| Compound | Symmetry | System | Method | Result |
|---|---|---|---|---|
| 1.4-nm HfO₂/0.7-nm SiO₂ dielectric stack with NbN top electrode (1 Sc at cap plane, 3 N at oxygen plane, 4 W at contact plane, 4 C at second plane) | - | - | VASP (PBE) | transistor threshold voltage VTH 0.295 V; common logarithm of the gate leakage current per unit area -2.04 A/cm²; 2D carrier density in the channel 6.58 10¹²/cm²; metal gate EWF 4.49 eV |
| TlCl₃ | R-3c | - | DD-r2SCANH with spin-orbit coupling | DD-r2SCANH minimum direct gap minus fundamental gap 0.01 eV |
| LaZrGe | I4/mmm | (001) surface | PET-MAD, on a structure that it relaxed and DFT didn't | nitrogen adatom adsorption energy Ead predicted by an ML potential on its own relaxed structure -0.74 eV |
| Ge, doped with 10^20.3 cm⁻³ Ga, grown at 900 °C | - | - | VASP (PBEsol with hybrid band edges) | log₁₀ solid solubility (cm⁻³) 20.67; supersaturation Δμ -0.282 eV |